Simulation summary

Q: What does transition-state theory on rev-vdW-DF2//r²SCAN+rVV10 give for H2O adsorbed on a full inhibitor layer of acetic acid (bound by AcOH + NH2* → C2H3O2* + NH3; 4.3 per nm²) on amorphous Si3N4 with 4.3 NH2 and 4.3 NH per 100 Å² of surface (lateral cell area: 1.16 nm²) (remark: r2SCAN+rVV10 missed its lab check on layers' densities and losses; one patch of a glass that a learned potential made; the slab has a lower form)?
A: The Arrhenius activation energy of molecular desorption at 250 °C is 0.45 eV, the log10 of the molecular desorption rate constant in s⁻¹ at 150 °C is 10.5, the log10 of the molecular desorption rate constant in s⁻¹ at 250 °C is 11.5, the log10 of the molecular desorption rate constant in s⁻¹ at 350 °C is 12.2 and the log10 of the molecular desorption rate constant in s⁻¹ at 450 °C is 12.7.

Q: What does transition-state theory on rev-vdW-DF2//r²SCAN+rVV10 give for HfCl4 adsorbed on a full inhibitor layer of diethyl disulfide (bound by Et2S2 → 2 C2H5S*; 2.7 per nm²), less one molecule per cell, on bare tungsten(110) (lateral cell area: 1.48 nm²) (remark: not checked against measurements; it binds more strongly between the inhibitors; with estimated vibrations)?
A: The Arrhenius activation energy of molecular desorption at 250 °C is 0.39 eV, the log10 of the molecular desorption rate constant in s⁻¹ at 150 °C is 11.8 and the log10 of the molecular desorption rate constant in s⁻¹ at 250 °C is 12.7.

Task: estimate the transition-state theory on rev-vdW-DF2//r²SCAN+rVV10 result for ethanethiol adsorbed on bare Mo(110) (1.12 nm² cell) (remark: this method missed its lab check on desorption).
Answer: Arrhenius activation energy of molecular desorption at 250 °C 1.64 eV, log10 of the molecular desorption rate constant in s⁻¹ at 150 °C -2.2, log10 of the molecular desorption rate constant in s⁻¹ at 250 °C 1.5, log10 of the molecular desorption rate constant in s⁻¹ at 350 °C 4.0 and log10 of the molecular desorption rate constant in s⁻¹ at 450 °C 5.8

Q: What does transition-state theory on HSE06-D3(BJ)//r²SCAN+rVV10 give for methanesulfonic acid adsorbed on a-SiO2 with an OH site density of 4.1 sites/nm² (lateral cell area: 1.45 nm²) (remark: not checked against measurements; one patch of a glass that a learned potential made; the slab has a lower form)?
A: The Arrhenius activation energy of molecular desorption at 250 °C is 1.24 eV, the log10 of the molecular desorption rate constant in s⁻¹ at 150 °C is 3.4, the log10 of the molecular desorption rate constant in s⁻¹ at 250 °C is 6.2, the log10 of the molecular desorption rate constant in s⁻¹ at 350 °C is 8.1 and the log10 of the molecular desorption rate constant in s⁻¹ at 450 °C is 9.5.

Q: What does transition-state theory on r²SCAN+rVV10 give for RuO4 adsorbed on a full inhibitor layer of trichloro(propyl)silane (bound by Si(nPr)Cl3 → SiC3H7Cl* + 2 Cl*; 1.3 per nm²) on bare ruthenium(0001) (lateral cell area: 1.57 nm²) (remark: not checked against measurements; with estimated vibrations)?
A: The Arrhenius activation energy of molecular desorption at 250 °C is 4.68 eV, the base-10 logarithm of the Arrhenius A factor for non-dissociative desorption in s⁻¹ at 250 °C is 17.7, the log10 of the molecular desorption rate constant in s⁻¹ at 150 °C is -38.0, the log10 of the molecular desorption rate constant in s⁻¹ at 250 °C is -27.4 and the log10 of the molecular desorption rate constant in s⁻¹ at 350 °C is -20.1.

Q: What does transition-state theory on HSE06-D3(BJ)//r²SCAN+rVV10 give for (benzene)(1,3-cyclohexadiene)ruthenium adsorbed on Cu2O(100) with 5.6 bridging OH per nm² (a model of copper's native oxide) (1.43 nm² cell) (remark: not checked against measurements)?
A: The Arrhenius activation energy of molecular desorption at 250 °C is 0.97 eV, the log10 of the molecular desorption rate constant in s⁻¹ at 150 °C is 6.0, the log10 of the molecular desorption rate constant in s⁻¹ at 250 °C is 8.2, the log10 of the molecular desorption rate constant in s⁻¹ at 350 °C is 9.7 and the log10 of the molecular desorption rate constant in s⁻¹ at 450 °C is 10.8.

Q: What does transition-state theory on r²SCAN+rVV10 give for tricarbonyl(1,3-cyclohexadiene)ruthenium adsorbed on a full inhibitor layer of bis(dimethylamino)dimethylsilane (bound by SiMe2(NMe2)2 → SiC4H12N* + C2H6N*; 1.1 per nm²) on clean (100)-oriented TiN surface (lateral cell area: 1.78 nm²) (remark: not checked against measurements; with estimated vibrations)?
A: The Arrhenius activation energy of molecular desorption at 250 °C is 0.99 eV, the base-10 logarithm of the Arrhenius A factor for non-dissociative desorption in s⁻¹ at 250 °C is 19.8, the log10 of the molecular desorption rate constant in s⁻¹ at 150 °C is 8.0, the log10 of the molecular desorption rate constant in s⁻¹ at 250 °C is 10.2 and the log10 of the molecular desorption rate constant in s⁻¹ at 350 °C is 11.8.

Task: estimate the transition-state theory on ωB97M-V//r²SCAN+rVV10 result for bis(tert-butylimido)bis(dimethylamido)molybdenum adsorbed on a full inhibitor layer of ethanol (bound by EtOH + OH* → C2H5O* + H2O; 5.4 per nm²) on amorphous Al2O3 with 7.2 OH per nm² (1.11 nm² cell) (remark: not checked against measurements; crowded by its periodic images; one patch of a glass that a learned potential made; the slab has a lower form; with estimated vibrations).
Answer: Arrhenius activation energy of molecular desorption at 250 °C 0.85 eV, log10 of the molecular desorption rate constant in s⁻¹ at 150 °C 9.6, log10 of the molecular desorption rate constant in s⁻¹ at 250 °C 11.5 and log10 of the molecular desorption rate constant in s⁻¹ at 350 °C 12.8

Q: What does transition-state theory on r²SCAN+rVV10 give for bis(dimethylamino)dimethylsilane adsorbed on a-HfO2 with an OH site density of 6.7 sites/nm² (lateral cell area: 1.19 nm²) (remark: not checked against measurements; one patch of a glass that a learned potential made)?
A: The Arrhenius activation energy of molecular desorption at 250 °C is 1.10 eV, the base-10 logarithm of the Arrhenius A factor for non-dissociative desorption in s⁻¹ at 250 °C is 19.9, the log10 of the molecular desorption rate constant in s⁻¹ at 150 °C is 6.8, the log10 of the molecular desorption rate constant in s⁻¹ at 250 °C is 9.3, the log10 of the molecular desorption rate constant in s⁻¹ at 350 °C is 11.0 and the log10 of the molecular desorption rate constant in s⁻¹ at 450 °C is 12.2.

Q: What does transition-state theory on optB88-vdW//r²SCAN+rVV10 give for CF3C2H4SH adsorbed on bare copper(111) (lateral cell area: 0.88 nm²) (remark: not checked against measurements)?
A: The Arrhenius activation energy of molecular desorption at 250 °C is 0.74 eV, the log10 of the molecular desorption rate constant in s⁻¹ at 150 °C is 8.7, the log10 of the molecular desorption rate constant in s⁻¹ at 250 °C is 10.4, the log10 of the molecular desorption rate constant in s⁻¹ at 350 °C is 11.5 and the log10 of the molecular desorption rate constant in s⁻¹ at 450 °C is 12.3.